First-principles data

Task: estimate the r2SCAN+rVV10 shifted to the HSE06 gap result for monoclinic Rb<sub>2</sub>C<sub>6</sub>O<sub>4</sub>Br<sub>2</sub>·2H<sub>2</sub>O (P2<sub>1</sub>/c, no. 14).
Answer: refractive index at 589 nm for light polarized at 25° to a 1.73, n (E ∥ b, λ = 589 nm) 1.89 and principal refractive index at 589 nm (axis inclined 15° to c) 2.32

Task: estimate the r2SCAN+rVV10 shifted to the HSE06 gap result for Na2LiInBr4 (Cmcm).
Answer: index of refraction along a at a wavelength of 589 nm 1.96, n (E ∥ b, λ = 589 nm) 1.96 and n (E ∥ c, λ = 589 nm) 1.93

Task: estimate the r2SCAN+rVV10 shifted to the HSE06 gap result for C7H6CuMo2N4O7 (P-1).
Answer: principal refractive index at 589 nm (axis inclined 41° to c) 1.93, principal refractive index at 589 nm (15° from b) 2.18 and refractive index at 589 nm for light polarized at 39° to a 2.39

Task: estimate the r2SCAN shifted to the HSE06 gap result for orthorhombic AgCuZrSe<sub>3</sub> (silver copper zirconium selenide) (Cmcm, no. 63).
Answer: index of refraction along a at a wavelength of 589 nm 4.37, n (E ∥ b, λ = 589 nm) 3.76 and n (E ∥ c, λ = 589 nm) 5.01